| formula | system | functional | remark | result |
|---|---|---|---|---|
| hydroxylated m-HfO2(-111) (2.3 terminal OH, 2.3 bridging OH and 2.3 H2O per nm²) | reaction O-H* + Zr(NMe2)4 → O-Zr(NMe2)3* + HNMe2 (first ligand exchange), A = 1.31 nm² per surface cell | RPBE//r2SCAN+rVV10 | r2SCAN+rVV10 missed its lab check on barriers; a barrierless path may exist; includes a rearrangement after desorption; other bonds change too | overall barrier (largest rise from any state to a later one, desorption included) 1.41 eV |
| nitrogen in-diffusion at Mo(100) | N areal density 1.3 nm⁻², from the energetically preferred site in the top 2.15 Å to that 2.15–4.3 Å below the surface | rev-vdW-DF2 | this method missed its lab check; run without spin, though it may be magnetic | overall barrier (without zero-point energy) 1.55 eV; zero-point correction to the barrier -0.02 eV; rate prefactor (300 °C) 6.7e+12 s⁻¹ |